Simulation summary

Task: estimate the r2SCAN result for the (331) surface of Y2CoRu (Fm-3m).
Answer: surface energy γ 1.53 J/m^2

Task: estimate the r2SCAN result for Cu2GaAlTe4 (I-4).
Answer: cell volume per atom 27.3 Å³/atom

Q: What does HSEsol give for Ba4SbI5 (C2/m)?
A: The ΔH<sub>f</sub> is -1.84 eV atom⁻¹.

Task: estimate the r2SCAN result for Bi<sub>7</sub>Cu<sub>11</sub>Sb<sub>5</sub>S<sub>23</sub> (Pm).
Answer: density 5.67 g/cm^3, decomposition energy ΔE<sub>d</sub> (compound minus competing phases) 51 meV/atom, cohesive energy 3.34 eV atom⁻¹ and electronic density of states at the Fermi level N(E<sub>F</sub>) 0.12 per eV per atom

Q: What does r2SCAN give for Pd<sub>5</sub>Tl (C2/m)?
A: The magnetic moment per atom is 0.00 μ_B/atom.

Q: What does a calculation of effective masses (r2SCAN on HSE06's structure, without spin-orbit coupling) give for orthorhombic BeSiN<sub>2</sub>?
A: The magnitude of the exchange splitting of the conduction band edge is 0.00 eV, the energy separation to the next conduction band at the CBM is 0.63 eV, the smallest separation ΔE<sub>min</sub> to the next band for near-edge hole states is 0.00 eV, the m<sub>h</sub>* along the lightest direction is 0.85 m0, the maximum eigenvalue of the hole effective-mass tensor is 2.70 m0 and the depth of the highest opposite-spin valence state below the valence band maximum is 0.00 eV.

Q: What does HSE06 give for Ag5Au2In5(SO4)12 (P-1)?
A: The ΔH<sub>f</sub> is -1.25 eV atom⁻¹.

Task: estimate the r2SCAN result for willemite (Zn<sub>2</sub>SiO<sub>4</sub>).
Answer: density 4.26 g/cm^3, decomposition energy ΔE<sub>d</sub> (compound minus competing phases) -33 meV/atom and cohesive energy 4.97 eV atom⁻¹
When Zn2SiO4 (R-3) is measured, the density is 4 g/cm³ (willemite, specific gravity of mineral).